Computed values

According to PBE0-D3(BJ)/SMD//B3LYP-D4, the scission of the Si-N bond of Si(OH)3-NH2 (a Si3N4 model cluster) by OH⁻ in aqueous solution (no further explicit waters, etchant at 1 mol/L, associative path) (remark: this method missed its lab check; with so few waters the separated reactants lie too high, so the etchant seems too reactive; ωB97M-V's Si-N barriers are far below those from measured etch rates) has an effective activation Gibbs energy at 25 °C (maximum rise above the lowest preceding minimum, reactants included) of 88.7 kJ mol⁻¹ and a log10 of the reaction rate per bond in 1/s from the Eyring equation at 25 °C with 1 M etchant of -2.7.
According to PBE0-D3(BJ)/SMD//B3LYP-D4, Ge-H bond cleavage in Ge(SiH3)2F-H (SiGe cluster model) by aqueous HF (3 added explicit waters, c(etchant) = 1 mol/L, along the associative path) (remark: this method missed its lab check; ωB97M-V's barriers for Ge and SiGe are far above those from measured etch rates) has an effective activation Gibbs energy at 25 °C (maximum rise above the lowest preceding minimum, reactants included) of 115.3 kJ mol⁻¹ and a log10 of the reaction rate per bond in 1/s from the Eyring equation at 25 °C with 1 M etchant of -7.4.
At the PBE0-D3(BJ)/SMD//B3LYP-D4 level, In–O bond cleavage in InF2(H2O)-OIn(OH)2(H2O) (a cluster model of In2O3) by HCl in aqueous solution (3 extra explicit H2O, [preassociated etchant] = 1 M, via initial coordination of the entering group to the metal) (remark: this method missed its lab check; the metal has fewer neighbors than in many solids, so may react far more easily than its film; the metal may hold too few waters; ωB97M-V's barriers on metals are below measured ones; forms with a further bridge, which can be much lower, were left out) shows an effective activation Gibbs energy at 25 °C (maximum rise above the lowest preceding minimum, reactants included) of 43.2 kJ mol⁻¹ and a log10 of the Eyring rate constant per bond (s⁻¹) at 25 °C and 1 M preassociated etchant of 5.2.
According to PBE0-D3(BJ)/SMD//B3LYP-D4, aqueous silicon–hydrogen bond oxidation in the Si(SiH3)2(OH)–H cluster model of Si with HO2⁻ as the oxidant (multistep oxidation in 1 M etchant with 3 extra explicit solvent waters) (remark: this method missed its lab check) has an effective activation Gibbs energy at 25 °C (maximum rise above the lowest preceding minimum, reactants included) of 53.1 kJ mol⁻¹ and a log10 of the reaction rate per bond in 1/s from the Eyring equation at 25 °C with 1 M etchant of 3.5.
At the DLPNO-CCSD(T)/CBS//B3LYP-D4 plus ωB97M-V/SMD solvation level, the aqueous cleavage of the Si-Si bond of SiH3-SiH3 (a cluster model of silicon) by F⁻ with NH4⁺ (3 further explicit waters, etchant at 1 mol/L, its parts already together, a second alternative to the lowest path found, associative path) (remark: this method missed its lab check) shows an effective activation Gibbs energy at 25 °C (maximum rise above the lowest preceding minimum, reactants included) of 111.4 kJ mol⁻¹.
At the ωB97M-V/C-PCM//B3LYP-D4 level, the aqueous cleavage of the B-O bond of B(OH)2-OSi(OH)3 (a cluster model of borosilicate glass) by NH2OH (by its O) (3 added explicit waters, c(etchant) = 1 mol/L, along the associative path) (remark: this method missed its lab check) shows an effective activation Gibbs energy at 25 °C (maximum rise above the lowest preceding minimum, reactants included) of 61.1 kJ mol⁻¹ and a log10 of the reaction rate per bond in 1/s from the Eyring equation at 25 °C with 1 M etchant of 2.1.
According to ωB97M-V/SMD//B3LYP-D4, Ga–P bond cleavage in Ga(OH)2(H2O)-PH2 (a cluster model of GaP) by HF in aqueous solution (6 added explicit waters, c(etchant) = 1 mol/L, via initial addition of the new group to the metal) (remark: this method missed its lab check; the metal has fewer neighbors than in many solids, so may react far more easily than its film; the metal may hold too few waters; ωB97M-V's barriers on metals are below measured ones) has an effective activation Gibbs energy at 25 °C (maximum rise above the lowest preceding minimum, reactants included) of 71.9 kJ mol⁻¹ and a log10 of the reaction rate per bond in 1/s from the Eyring equation at 25 °C with 1 M etchant of 0.2.
According to LC-ωPBE-D3(BJ)/SMD//B3LYP-D4, the aqueous cleavage of the Si-N bond of Si(OPO(OH)2)(OH)2-NHSiH3 (a cluster model of nitride in phosphoric acid) by water (helped by H3PO4) (3 further explicit waters, etchant at 1 mol/L, associative path) (remark: this method missed its lab check; ωB97M-V's Si-N barriers are far below those from measured etch rates) has an effective activation Gibbs energy at 25 °C (maximum rise above the lowest preceding minimum, reactants included) of 20.9 kJ mol⁻¹ and a log10 of the reaction rate per bond in 1/s from the Eyring equation at 25 °C with 1 M etchant of 9.1.
At the PBE0-D3(BJ)/SMD//B3LYP-D4 level, acid hydrolysis of the Hf–O bond in the HfO2 cluster model Hf(OH)2F-OHf(OH)3 by aqueous H3O⁺ (3 additional explicit water molecules, 1 M etchant, hydrolysis) (remark: this method missed its lab check; the metal has fewer neighbors than in many solids, so may react far more easily than its film; the metal may hold too few waters; ωB97M-V's barriers on metals are below measured ones; forms with a further bridge, which can be much lower, were left out) shows an effective activation Gibbs energy at 25 °C (maximum rise above the lowest preceding minimum, reactants included) of 57.1 kJ mol⁻¹ and a log10 of the reaction rate per bond in 1/s from the Eyring equation at 25 °C with 1 M etchant of 2.8.
At the r2SCAN-D4/SMD//B3LYP-D4 level, the Si–N scission of a water-solvated silicon nitride cluster (Si(NHSiH3)2(NH2)-NH2) by HF in combination with the H3O⁺ cation (3 further explicit waters, etchant at 1 mol/L, its parts already together, a second alternative to the lowest path found, associative path) (remark: this method missed its lab check; rough, as a constrained structure stands in for a saddle; ωB97M-V's Si-N barriers are far below those from measured etch rates) shows an effective activation Gibbs energy at 25 °C (maximum rise above the lowest preceding minimum, reactants included) of 42.7 kJ mol⁻¹.
According to r2SCAN-D4/SMD//B3LYP-D4, the aqueous oxidation of the Ge-Ge bond of GeH(GeH3)(SiH3)-GeH3 (a cluster model of SiGe) by HO2⁻ (oxidation by a one-step mechanism, 1 mol dm⁻³ etchant, 3 explicit water molecules added) (remark: this method missed its lab check; ωB97M-V's barriers for Ge and SiGe are far above those from measured etch rates) has an effective activation Gibbs energy at 25 °C (maximum rise above the lowest preceding minimum, reactants included) of 78.5 kJ mol⁻¹ and a log10 of the reaction rate per bond in 1/s from the Eyring equation at 25 °C with 1 M etchant of -1.0.
At the LC-ωPBE-D3(BJ)/SMD//B3LYP-D4 level, Ga-O bond breaking by H2O2(aq), without O-O scission, in Ga2O3 modeled as a GaF2(H2O)-OGa(OH)2(H2O) cluster (explicit solvation by 3 extra H2O, etchant conc. 1 M, alternate mechanism to the lowest found, via initial addition of the new ligand to the metal) (remark: this method missed its lab check; the metal has fewer neighbors than in many solids, so may react far more easily than its film; the metal may hold too few waters; ωB97M-V's barriers on metals are below measured ones; forms with a further bridge, which can be much lower, were left out) shows an effective activation Gibbs energy at 25 °C (maximum rise above the lowest preceding minimum, reactants included) of 45.8 kJ mol⁻¹.
According to ωB97M-V/SMD//B3LYP-D4, the aqueous OH⁻ etch step that breaks the Si-O bond of Si(OH)3-OB(OH)3⁻ (borosilicate glass model cluster) (associative alternative to the lowest reaction path identified, at 1 M etchant with 3 more explicit waters) (remark: this method missed its lab check; continuum solvation is poor at so high a charge) has an effective activation Gibbs energy at 25 °C (maximum rise above the lowest preceding minimum, reactants included) of 67.0 kJ mol⁻¹.
According to PBE0-D3(BJ)/SMD//B3LYP-D4, the aqueous cleavage of the Si-N bond of Si(NH2)2-NH in the ring Si(NH2)2NH(SiH2NH) (a cluster model of silicon nitride) by F⁻ (3 further explicit waters, etchant at 1 mol/L, associative path) (remark: this method missed its lab check; ωB97M-V's Si-N barriers are far below those from measured etch rates) has an effective activation Gibbs energy at 25 °C (maximum rise above the lowest preceding minimum, reactants included) of 57.3 kJ mol⁻¹ and a log10 of the reaction rate per bond in 1/s from the Eyring equation at 25 °C with 1 M etchant of 2.8.
At the ωB97M-V/SMD//B3LYP-D4 level, Si-O cleavage by aqueous HF/HCl in a Si(OSiH3)2(OH)-OSiH3 cluster representing SiO2 (3 additional explicit water molecules, 1 M preassociated etchant, alternative associative pathway, not the lowest path found) (remark: this method missed its lab check; a structure keeps a stray imaginary mode) shows an effective activation Gibbs energy at 25 °C (maximum rise above the lowest preceding minimum, reactants included) of 63.3 kJ mol⁻¹.
At the ωB97M-V/C-PCM//B3LYP-D4 level, the aqueous reaction of the OH⁻ ion with Ti(OH)3-NHTi(OH)3 (a model cluster for the oxidised surface of titanium nitride) that breaks the Ti–N bond (3 additional explicit water molecules, 1 M etchant, hydrolysis) (remark: this method missed its lab check; the metal has fewer neighbors than in many solids, so may react far more easily than its film; the metal may hold too few waters; ωB97M-V's barriers on metals are below measured ones; forms with a further bridge, which can be much lower, were left out) shows an effective activation Gibbs energy at 25 °C (maximum rise above the lowest preceding minimum, reactants included) of 1.1 kJ mol⁻¹ and a log10 of the reaction rate per bond in 1/s from the Eyring equation at 25 °C with 1 M etchant of 12.6.
At the PBE0-D3(BJ)/SMD//B3LYP-D4 level, the aqueous cleavage of the Si-O bond of SiF3-OSi(CH3)3 (a cluster model of a silylated oxide or low-k film) by acid hydrolysis with H3O⁺ (3 added explicit waters, c(etchant) = 1 mol/L, along the associative path) (remark: this method missed its lab check) shows an effective activation Gibbs energy at 25 °C (maximum rise above the lowest preceding minimum, reactants included) of 75.1 kJ mol⁻¹ and a log10 of the reaction rate per bond in 1/s from the Eyring equation at 25 °C with 1 M etchant of -0.4.
According to ωB97M-V/SMD//B3LYP-D4, H2PO4⁻-assisted hydrolysis of the Si–N bond in Si(NHSiH3)2(OH)-NHSiH3 (a silicon nitride cluster model) in aqueous solution (3 added explicit waters, c(etchant) = 1 mol/L, along the associative path) (remark: this method missed its lab check; ωB97M-V's Si-N barriers are far below those from measured etch rates) has an effective activation Gibbs energy at 25 °C (maximum rise above the lowest preceding minimum, reactants included) of 75.9 kJ mol⁻¹, a log10 of the reaction rate per bond in 1/s from the Eyring equation at 25 °C with 1 M etchant of -0.5 and a log_10 of the per-bond second-order Eyring rate constant (M⁻¹ s⁻¹) at 25 °C in the dilute limit of -0.5.
At the LC-ωPBE-D3(BJ)/SMD//B3LYP-D4 level, In–Sb bond cleavage in InCl2(H2O)-SbH2 (a cluster model of InSb) by HBr in aqueous solution (+3 explicit H2O, 1 M etchant in already associated form, alternative to the lowest route found, entering ligand binds the metal first) (remark: this method missed its lab check; the metal has fewer neighbors than in many solids, so may react far more easily than its film; the metal may hold too few waters; ωB97M-V's barriers on metals are below measured ones) shows an effective activation Gibbs energy at 25 °C (maximum rise above the lowest preceding minimum, reactants included) of 84.5 kJ mol⁻¹.
At the PBE0-D3(BJ)/SMD//B3LYP-D4 level, Sn-O scission by HOAc (aqueous, SnO2 modeled as the cluster Sn(OH)3-OSn(OH)3) (explicit solvation by 3 extra H2O, etchant conc. 1 M, alternate mechanism to the lowest found, via initial addition of the new ligand to the metal) (remark: this method missed its lab check; the metal has fewer neighbors than in many solids, so may react far more easily than its film; the metal may hold too few waters; ωB97M-V's barriers on metals are below measured ones; forms with a further bridge, which can be much lower, were left out) shows an effective activation Gibbs energy at 25 °C (maximum rise above the lowest preceding minimum, reactants included) of 46.9 kJ mol⁻¹.
At the r2SCAN-D4/SMD//B3LYP-D4 level, HF2⁻-induced Ge–Ge cleavage of Ge(GeH3)(OH)2-GeH3 in water (cluster model for Ge) (with 3 extra explicit water molecules and 1 M etchant, via a direct route with no adduct, other than the lowest route identified) (remark: this method missed its lab check; ωB97M-V's barriers for Ge and SiGe are far above those from measured etch rates) shows an effective activation Gibbs energy at 25 °C (maximum rise above the lowest preceding minimum, reactants included) of 128.4 kJ mol⁻¹.
According to LC-ωPBE-D3(BJ)/SMD//B3LYP-D4, wet-chemical Si-Si bond oxidation by aqueous peracetic acid in a SiH2(OH)-SiH2SiH3 cluster representing silicon (multistep oxidation in 1 M etchant with 3 extra explicit solvent waters) (remark: this method missed its lab check) has an effective activation Gibbs energy at 25 °C (maximum rise above the lowest preceding minimum, reactants included) of 103.4 kJ mol⁻¹ and a log10 of the reaction rate per bond in 1/s from the Eyring equation at 25 °C with 1 M etchant of -5.3.
According to PBE0-D3(BJ)/SMD//B3LYP-D4, the aqueous cleavage of the Sn-O bond of Sn(CH3)(OH)2-OSn(OH)2CH3 (a cluster model of a tin-oxo resist) by H3PO4 (3 further explicit waters, etchant at 1 mol/L, an alternative to the lowest path found, a path on which the metal first binds the new group) (remark: this method missed its lab check; rough, as a constrained structure stands in for a saddle; the metal has fewer neighbors than in many solids, so may react far more easily than its film; the metal may hold too few waters; ωB97M-V's barriers on metals are below measured ones; forms with a further bridge, which can be much lower, were left out) has an effective activation Gibbs energy at 25 °C (maximum rise above the lowest preceding minimum, reactants included) of 35.4 kJ mol⁻¹.
At the ωB97M-V/SMD//B3LYP-D4 level, the wet-etch step in which aqueous F⁻ breaks the Si-O bond of the SiO2 cluster model SiF3-OSiH3 (associative alternative to the lowest reaction path identified, at 1 M etchant with 3 more explicit waters) (remark: this method missed its lab check; rough, as a constrained structure stands in for a saddle) shows an effective activation Gibbs energy at 25 °C (maximum rise above the lowest preceding minimum, reactants included) of 46.1 kJ mol⁻¹.